Calculated properties

RPA@PBEsol gives MnFeSi2 [P4/mmm, tetragonal] (remark: doubtful: it includes the strain energy of another functional's geometry) a formation energy from the elements of -0.26 eV per atom.
HSE03 predicts that CrSbF6 [R-3, rhombohedral] has a magnetic moment of 0.38 μB per atom.
HISS predicts that NbHfSTe3 [P3m1] has a N(E) within ~0.2 eV of EF of 0.516 states/eV per atom.
EAM (force field) predicts that TaWCo4 [P-3m1, trigonal] has a VRH shear modulus G of 69.06 GPa, a Young's modulus (Voigt–Reuss–Hill average) of 186.4 GPa, a C11 of 313.7 GPa, a C12 of 158.5 GPa, a C13 of 150.1 GPa and a C33 of 318.4 GPa.
B1WC predicts that Ba2SnTe3 [C2/c, monoclinic] ((001) in-plane biaxial strain of +0.75%) has a theoretical energy band gap of 2.46 eV.
r2SCAN+D3(BJ) predicts that C6H7NO3 [P21/m, monoclinic] (under 6 GPa) (remark: doubtful) has a directional harmonic mean hole mass ⟨1/mh*⟩⁻¹ of 1.755 m_e.
MACE-MPA-0 (machine-learned potential) predicts that HgMoF6 [R-3, rhombohedral] has a mean atomic volume of 26.0 Å³ per atom.
DFT (PBEsol) gives α-plumbic oxide (uniaxially strained by +0.8% along [001]) an E_strained − E_unstrained of 0.252 meV atom⁻¹ and an applied uniaxial stress (σ > 0 for tension) of 0.940 GPa.
DFT (PBEsol) gives B4P3As [P3m1, trigonal] (under +1.2% shear between [11-20] and [1-100]) a mean nearest-neighbour (NN) spacing of 1.969 Å, a shortest B–neighbor distance in the first coordination shell of 1.957 Å and a longest B bond length in the first coordination shell of 2.084 Å.
DFT-LDA gives Na3InCl6 [R3, rhombohedral] (under 4 GPa) a theoretical energy band gap of 3.72 eV.
DFT-LDA gives VF3Cl [Pm-3m, cubic] (remark: doubtful: the run may have ended in a false, metastable or unconverged electronic or spin state) a magnetic moment of 0.20 μB per atom.
HSE06 hybrid DFT gives Ta6NiAl [Pm-3, cubic] a mean atomic volume of 16.8 Å³ per atom.